We ran r2SCAN+rVV10 on the (101̄4) facet of RbTiTe₂ (space group R3̄m, No. 166) and found that its γ_surf is 0.26 J m⁻².
When NiGeF₇ (space group I4/m, No. 87) is calculated with r2SCAN+U+rVV10, the mass density is 4.29 g cm⁻³ and the density of states at the Fermi energy is 0.034 per eV per atom.
We ran r2SCAN+U on FePtInO₅ (space group R3m, No. 160) and found that its maximum magnetic moment on an individual atom is 3.72 μB, its spontaneous magnetization is 0.00 T and its magnetic energy difference ΔE = E_other − E_FM (lowest-energy other order) is -187 meV per magnetic atom.
When CoSbO3 (space group P21/c) is calculated with r2SCAN+U+rVV10, the calculated direct gap E_g^dir is 2.87 eV.
We ran r2SCAN meta-GGA on Ba₂ScCrN₄ (space group P1̄, No. 2) (remark: the magnetic order is undecided) and found that its maximum magnetic moment on an individual atom is 0.17 μB, its spontaneous magnetization is 0.02 T and its Fermi-level spin polarization magnitude is 51 %.
When WMoRe₄C₄ (space group P6̄m2, No. 187) is calculated with r2SCAN meta-GGA, the bulk modulus B is 408 GPa.
When VS₃ (space group P2₁/m, No. 11) is calculated with r2SCAN+rVV10, the average volume per atom is 17.8 Å^3/atom.
When NbOF (space group P2/m, No. 10) is calculated with HSE06 hybrid DFT, the calculated electronic band gap is 0.00 eV.